Q: What does GGA-PBEsol give for BeCd2Zn3Te6 (P3m1, #156) (remark: without LO-TO splitting)?
A: The highest Γ-point phonon frequency is 464 cm⁻¹.

Q: What does r2SCAN+D3(BJ)-ATM give for Sc2MgSe4 (R3m) (remark: without LO-TO splitting)?
A: The highest Γ-point phonon frequency is 327 cm⁻¹.

Q: What does r²SCAN give for Ta3Cr2 (I4/mmm, #139) (remark: without LO-TO splitting)?
A: The highest Γ-point phonon frequency is 274 cm⁻¹.

Q: What does SevenNet-l3i5 (machine-learned potential) give for HfAs2 (P4/nmm, #129) (remark: without LO-TO splitting)?
A: The highest Γ-point phonon frequency is 172 cm⁻¹.

Q: What does HSE give for LaYAuZn (F-43m, #216) (remark: without LO-TO splitting)?
A: The highest Γ-point phonon frequency is 130 cm⁻¹.

Task: estimate the GGA-PBEsol result for Zn3S2Se (P63mc, #186) (remark: without LO-TO splitting).
Answer: highest Γ-point phonon frequency 335 cm⁻¹

Q: What does LDA give for Hg2Ag3 (C2/m, #12) (remark: without LO-TO splitting)?
A: The highest Γ-point phonon frequency is 171 cm⁻¹.

Q: What does GGA-PBEsol give for TaCrSiC3 (P3m1, #156) (remark: without LO-TO splitting)?
A: The highest Γ-point phonon frequency is 744 cm⁻¹.

Task: estimate the r²SCAN result for V2Fe (P-3m1, #164) (remark: without LO-TO splitting).
Answer: highest Γ-point phonon frequency 318 cm⁻¹

Q: What does MACE-MPA-0 (machine-learned potential) give for ZrAuCuAl (F-43m, #216) (same cell size and shape as ZrNiCuAl) (remark: without LO-TO splitting)?
A: The highest Γ-point phonon frequency is 301 cm⁻¹.

Q: What does GGA-PBEsol give for SrV2O6 (C2/m, #12) (same cell size and shape as BaV2O6) (remark: without LO-TO splitting)?
A: The highest Γ-point phonon frequency is 966 cm⁻¹.

Q: What does HSE03 give for Pd4S (P-421c, #114) (remark: without LO-TO splitting)?
A: The highest Γ-point phonon frequency is 340 cm⁻¹.